Computed values

Crystal & Symmetry & Case & Functional & Remark & Result \\
\hline
ReMo$_3$S$_8$ & Imm2 & - & optB88-vdW & doubtful: it includes the strain energy of another functional's geometry & energy of formation -0.91 eV per atom \\
InPtAu$_6$ & I4/mmm & - & MS0 & - & density of states within about 0.2 eV of the Fermi level 0.300 states/eV per atom \\
Lu$_2$YAlO$_6$ & R$\bar{3}$ & lattice fixed to that of La$_2$YAlO$_6$ & HSE06 hybrid DFT & - & theoretical band gap 5.29 eV \\
CaCdPH & R$\bar{3}$m & lattice fixed to that of CaZnPH & HSE06 hybrid DFT & - & theoretical smallest direct gap 2.826 eV \\
Pd$_5$In$_2$ & Cccm & - & WC & - & density of states within about 0.4 eV of the Fermi level 0.374 states/eV per atom \\
C$_7$H$_5$NS$_5$ & P$\bar{1}$ & -1.5% [100] uniaxial strain, lateral dimensions fixed & r2SCAN+D4 & - & hole mass (harmonic mean over directions) 1.461 m_e \\
Ta$_7$W & C2/m & +6.75% [010]/[001] shear strain & optB88-vdW & - & density of states within about 0.2 eV of the Fermi level 1.156 states/eV per atom \\
Mn$_{14}$FeCo & P4/mmm & - & MEAM (force field) & without LO-TO splitting & top optical phonon 240 cm⁻¹ \\